DFT results

* MoTeS4 (P2/m), +3% biaxial strain in the (100) plane, other dimensions held: rVV10 (remark: doubtful: it relaxed to a cell whose proportions differ from the given one's by over 8%; without LO-TO splitting) highest Γ-point phonon frequency 287 cm^-1
* NaGeP (R3m, rhombohedral): vdW-DF (remark: without LO-TO splitting) highest Γ-point phonon frequency 342 cm^-1